DFT results

When an O atom (bonded to 2 Ga and 1 Zn; 3.89 Å from the defect) at interstitial H (charge -1; as H on metal; nearest metals Zn at 1.6 Å, Zn at 1.7 Å, Zn at 3.0 Å, Ga at 3.1 Å and Zn at 3.2 Å) in amorphous InGaZnO₄ (a-InGaZnO₄) is calculated with HSE06 on r2SCAN geometries (remark: such values missed their lab check; a learned potential made the glass; usually not the lowest form at this charge), the ¹⁷O quadrupolar coupling constant C_Q is 4.82 MHz.

We ran HSE06 ΔSCF on r2SCAN+rVV10 geometries on a C atom (bonded to 2 H, C and P) of intact adsorbed BuPO3H2 on SiO₂ (amorphous, dried, strained and exposed Si, free OH: 1.4/nm²) (θ = 0.69 nm⁻²) (remark: its lab check passed, but had no case like this; one small patch, and a learned potential made the glass; the surface is metastable, as it has a lower form; at best metastable, as a reacted form is lower) and found that its EB(C 1s) (adsorbate-free surface E_vac = 0, calibrated to one experimental line) is 291.97 eV.

When a periodically ordered alloy containing 1 Fe_Al per 8 Al lattice sites in Al1 N1 (P6₃mc) (wurtzite-type, uncharged Al₇FeN₈ cell in space group P3m1, [0001] tensile loading with all other stresses relaxed to zero) is calculated with r2SCAN, the Al-N bond length (most elongated bond of this type) under a tensile strain of 0% is 1.906 Å, the Al-N bond length (most elongated bond of this type) under a tensile strain of 1% is 1.915 Å, the Al-N bond length (most elongated bond of this type) under a tensile strain of 2.5% is 1.931 Å, the Al-N bond length (most elongated bond of this type) under a tensile strain of 5% is 1.964 Å, the Al-N bond length (most elongated bond of this type) under a tensile strain of 7.5% is 2.005 Å and the Al-N bond length (most elongated bond of this type) under a tensile strain of 10% is 2.055 Å.

When the gas-phase dissociative electron attachment e⁻ + nPrCHO → CH2CHO⁻ + C2H5 (parent molecule: butanal) is calculated with PBE0-D3(BJ)//ωB97X-D3(BJ) (remark: not checked against measurements), the thermochemical threshold at 0 K is 1.61 eV.

When Mo(acac)3(ads) on Mo(110) (acac: acetylacetonate) is calculated with rev-vdW-DF2, the shortest bond from adsorbate Mo to surface Mo is 2.61 Å, the nearest-neighbour H_ads–Mo_surf distance is 2.04 Å, the nearest-neighbour C_ads–Mo_surf distance is 2.27 Å, the nearest-neighbour O_ads–Mo_surf distance is 2.02 Å, the r_max(C–C), adsorbate-internal bonds is 1.51 Å and the longest intra-adsorbate C-O bond length is 1.41 Å.

When the decomposition of adsorbed Mo(HF)(NH)F₅ to adsorbed Mo(NH)F₅ and HF over the Mo/N-terminated (001) surface of β-Mo₂N is calculated with optB88-vdW//rev-vdW-DF2 (remark: the same calculation in rev-vdW-DF2 missed its lab check; a bond is so stretched that an adsorbate may be little more than its pieces; only an estimate, as no saddle converged; the top lies below the separated reactants or products), the activation energy (Ea) relative to the adsorbed reactant state is -0.01 eV.

When a Ga atom (neighbours O at 1.82, 1.83 and 1.84 Å; nearest metal Ga at 2.99 Å; 1.98 Å from the defect) with the most spin in its sphere at an O vacancy (charge +1; the missing O was bonded to 3 Ga; nearest metals Ga at 2.0 Å, Ga at 2.1 Å, Ga at 2.4 Å, Ga at 2.8 Å and Ga at 3.3 Å) in amorphous In-Ga oxide (In:Ga = 1:2) is calculated with LAK on r2SCAN geometries (remark: not checked against measurements; a learned potential made the glass; the isotropic part lacks core polarization; this form is never the stable one in HSE06), the ⁶⁹Ga Fermi-contact hyperfine constant is 1553 MHz, the smallest-magnitude principal value of the ⁶⁹Ga hyperfine tensor is 1490 MHz, the intermediate-magnitude principal value of the ⁶⁹Ga hyperfine tensor is 1493 MHz and the largest-magnitude principal value of the ⁶⁹Ga hyperfine tensor is 1675 MHz.

When Ge interstitial migration in 4H-SiC (path: the lowest for long-range travel within one plane, charge +2) is calculated with HSE06 (remark: a rival form or path lies close; not checked against measurements), the pressure derivative of the migration barrier, dE_m/dP is 1.6 Å^3, the slope of migration energy vs. tensile biaxial strain in the (001) plane is -89 meV/%, the (∂Em/∂ε)_min over orientations, uniaxial stress along [100], tension positive is -75 meV/% and the maximum strain derivative of the migration barrier over orientations, uniaxial stress along [100] (tensile strain positive) is 31 meV/%.

We ran PBEsol on a 5-atom Pt cluster on bare ZrN(100) (lowest form found, unreacted with the surface) (remark: the same calculation in r2SCAN+rVV10 missed its lab check; a larger cell may hold a lower, longer shape; the program warned about an electronic state) and found that its per-atom atomization energy of the supported cluster, to free atoms and the bare surface is 5.81 eV.

When the initial uptake of RuO4 after the inhibitor 1,3-dimethylimidazol-2-ylidene (100 Pa; a full layer wherever it stays) on bare TiN(100) versus amorphous Si3N4 with 4.3 NH2 and 4.3 NH per nm² (precursor at 10 Pa) is calculated with transition-state theory on rev-vdW-DF2//r2SCAN+rVV10 (no better than guessing on published processes) (remark: this method missed its lab check on sticking probabilities; first steps on ideal surfaces, not a film's selectivity; one patch of a glass that a learned potential made; the slab has a lower form; this approach missed its lab check on selectivity; uptake on TiN(100) is rough), the log10(rate on TiN(100) / rate on Si₃N₄) at 150 °C is 9.5 and the log10(rate on TiN(100) / rate on Si₃N₄) at 250 °C is 9.0.

We ran RPBE on r2SCAN geometries on Ru at a substitutional site (RuOs) in Os (P6₃/mmc) (remark: not checked against measurements) and found that its Ru defect formation energy (reference: elemental bulk Ru) is -0.03 eV.

We ran r2SCAN-D4//PBE0-D3(BJ) on the gas-phase reaction RuOF3 → RuF3 + O (remark: not checked against measurements) and found that its reaction enthalpy ΔrH at T = 298 K is 434.9 kJ/mol.

When wurtzite AlN with La on 25% of the cation sites (stress-free, one quasi-random Al36La12N48 cell, single domain) is calculated with PBEsol (remark: not checked against measurements), the second-order elastic constant C11 is 234 GPa, the second-order elastic constant C12 is 114 GPa, the second-order elastic constant C13 is 99 GPa, the second-order elastic constant C33 is 256 GPa and the second-order elastic constant C44 is 62 GPa.

We ran PBE0-D3(BJ)/SMD//B3LYP-D4 on the attack of HF(aq) that breaks the Si–N bond of Si(OH)₃-NHSiF₃ (a cluster representing silicon nitride) (1 M etchant, 3 more waters treated explicitly, associative channel) (remark: this method missed its lab check) and found that its Gibbs free energy of association of the separated reactants into the reactant complex at 25 °C is 12.4 kJ/mol, its free energy of activation from the separated reactants to the first transition state at 25 °C (Si–F bond formation with 2 hydrogen transfers) is 58.4 kJ/mol, its G(first intermediate, adduct) − G(separated reactants) at 25 °C is 21.3 kJ/mol, its TS2 free energy referenced to the free reactants (H-transfer step, T = 25 °C) is 39.7 kJ/mol, its G_rel of intermediate 2 (adduct, 25 °C, reference: reactants at infinite separation) is 14.8 kJ/mol and its relative free energy of the product complex (PC) at 25 °C, with the sum of the isolated reactants set to zero is -25.5 kJ/mol.

When HF₂⁻-induced splitting of In(OH)F(H₂O)-OIn(OH)₂(H₂O) (In₂O₃ model cluster) at its In–O bond under aqueous conditions (explicit solvation by 3 further H2O, 1 mol dm⁻³ etchant, mechanism in which the metal first coordinates the new ligand) is calculated with LC-ωPBE-D3(BJ)/SMD//B3LYP-D4 (remark: this method missed its lab check; includes the metal's uptake of water; the metal may hold too few waters; forms with a further bridge, which can be much lower, were left out), the Gibbs free energy of association of the separated reactants into the reactant complex at 25 °C is -63.9 kJ/mol, the TS1 Gibbs energy minus the sum of the isolated reactant Gibbs energies (In-F formation, In-O scission, T = 25 °C) is -22.0 kJ/mol, the ΔG of the intermediate vs. separated reactants (bond intact, new ligand other than H2O on the metal, 25 °C) is -77.8 kJ/mol and the relative free energy of the product complex (PC) at 25 °C, with the sum of the isolated reactants set to zero is -38.6 kJ/mol.

We ran HSE06 + Boltzmann transport with a constant mean free path on Lu1 Ni1 (Pnma) (structure optimized with r2SCAN, axes chosen so that a > c > b) (remark: not checked against measurements) and found that its orbital MR (B ⊥ I, Bλ = 100 T nm, three-axis average) is 0.96 %, its orbital MR (B ⊥ I, Bλ = 1000 T nm, three-axis average) is 31 %, its orbital contribution to the longitudinal magnetoresistance at Bλ = 100 T nm, averaged over x, y and z is 0.64 % and its orbital contribution to the longitudinal magnetoresistance at Bλ = 1000 T nm, averaged over x, y and z is 18 %.

We ran HSE06 ΔSCF on r2SCAN geometries on an O atom (of a hydroxyl; neighbours Ga at 1.98 Å (which has 5 O), In at 2.29 Å (5 O), In at 2.57 Å (4 O); H at 0.976 Å; 0.98 Å from the defect) at interstitial H (charge -1; as a hydroxyl; nearest metals Ga at 2.6 Å, Ga at 2.6 Å, In at 2.8 Å, Ga at 3.1 Å and Ga at 3.1 Å) in non-crystalline In-Ga oxide of metal composition In:Ga = 1:5 (remark: a learned potential made the glass; metals trap two of the electrons, and in HSE06 such forms are almost never as stable as charge +1; without the cell's charged background, about 0.2 eV higher per unit of positive charge) and found that its XPS chemical shift ΔEb of the O 1s level relative to its mean in the defect-free film is 0.24 eV.

When the reaction Ru(tmm)(CO)* → Ru(tmm)* + CO* on Ru(0001) (tmm: trimethylenemethane) is calculated with optB88-vdW//rev-vdW-DF2 (remark: the same calculation in rev-vdW-DF2 missed its lab check), the activation energy (Ea) relative to the adsorbed reactant state is 0.40 eV.

We ran PBEsol on HSE06 geometries on a H–H defect pair (Hᵢ–Hᵢ) in monoclinic HfO₂ (P2₁/c) (charge -1, spin 1/2, about Ci symmetry, nucleus: Hf with 7 O at 2.04 to 2.25 Å, 4.39 Å from the atom with the most spin, mean of 2 alike) (remark: this charge is never the stable one) and found that its site spin magnetisation (Voronoi-cell integration) is 0.010 electrons.

We ran CCSD(T)//PBE0-D3(BJ) on the gas-phase reaction Mg(acac)2(C2H4) → Mg(acac)2 + C2H4 (acac: acetylacetonato) (remark: not checked against measurements; a ligand is only loosely held) and found that its bond dissociation enthalpy at 298 K is 13.1 kJ/mol.

When a surface Cu atom (bonded to H and 9 Cu, and to Si of the adsorbate; 0.1 Å above the adsorbate-free surface's top heavy atom; one of 2 alike) beside reacted Si2H6 (split into 2 × SiH3 (on Cu)) on bare Cu(111) (coverage 1.14 per nm²) is calculated with r2SCAN on r2SCAN+rVV10 geometries (remark: other products may be lower), the ground-state Bader charge of Cu is 0.05 e and the q_Bader(Cu) with the core hole (hole charge included) is 0.56 e.

We ran rev-vdW-DF2//r2SCAN+rVV10 on the reaction NH2* + PhCOOH → C7H5O2* + NH3 (PhCOOH = benzoic acid) on a-Si₃N₄ with 4.3 NH₂/nm² and 4.3 NH/nm² (surface cell area 1.16 nm²) (remark: not checked against measurements; its edge-sharing tetrahedra may be unusually reactive; one patch of a glass that a learned potential made; the slab has a lower form) and found that its reaction energy from the separated reactants to the adsorbed products is -0.93 eV, its E(separated products) − E(separated reactants) is -0.63 eV and its gaseous product desorption energy is 0.30 eV.

When the reaction SiHCl3(g) → SiCl3* + H* (dissociative adsorption) at two neighbouring rebonded atoms at a step's foot (bare Si and bare Si) on otherwise H-terminated Si(001)-(2×1) with rebonded SB steps (4.73 nm² supercell) is calculated with r2SCAN+rVV10, the zero-point vibrational energy (ZPVE) correction to the barrier height, measured from the adsorbed state is -0.04 eV, the ZPE(TS) − ZPE(separated reactants) is -0.04 eV, the zero-point energy correction to the adsorption energy before reaction is 0.00 eV and the change in the product's energy relative to the separated reactants on including ZPE is 0.01 eV.

When an H atom (neighbours Zn at 1.72 Å (which has 3 O), Ga at 1.73 Å (4 O); nearest O at 2.50 and 2.65 Å) at an O vacancy holding two H (charge 0; as two H on metals; the missing O was bonded to 1 In, 1 Ga and 2 Zn; nearest metals Zn at 1.9 Å, Ga at 1.9 Å, Zn at 2.2 Å, In at 2.8 Å and Ga at 3.4 Å) in amorphous In-Ga-Zn oxide (In:Ga:Zn = 3:1:2) is calculated with LAK on r2SCAN geometries (remark: such values missed their lab check, which had only other elements; a learned potential made the glass), the ²H C_Q is 0.061 MHz and the asymmetry parameter η of the electric field gradient tensor is 0.42.